Calculated properties

crystal; system; functional; remark; NQCC C_Q for Ga-71 [MHz]
underdense amorphous InGaZnO₄ of density 5.53 g/cm³; "Ga atom (bonded to 4 O; 3.72 Å from the defect) at interstitial H (charge +1; as a hydroxyl; nearest metals Zn at 2.5 Å, Zn at 2.5 Å, In at 2.8 Å, Zn at 3.4 Å and In at 3.5 Å)"; LAK on r2SCAN geometries; "such values missed their lab check; a learned potential made the glass"; 19.8